Simulation summary

At the LAK on r2SCAN geometries level, a Ga atom (bonded to 5 O; 3.24 Å from the defect) at interstitial H (charge -1; as a hydroxyl; nearest metals Ga at 2.4 Å, Ga at 2.4 Å, Zn at 2.5 Å, In at 3.1 Å and In at 3.2 Å) in amorphous InGaZnO4 (cooled at 3 K/ps) (remark: such values missed their lab check; a learned potential made the glass; metals trap two of the electrons, and in HSE06 such forms are almost never as stable as charge +1; includes a lasting rearrangement of the glass) shows a ⁷¹Ga quadrupolar coupling constant C_Q of 20.3 MHz.